Computed values

According to WC, trigonal Ca2Mg4AsBi3 [P3m1, No. 156] has a theoretical widest DOS gap near the Fermi level E_F of 0.441 eV and a theoretical occupied-unoccupied gap of 0.441 eV.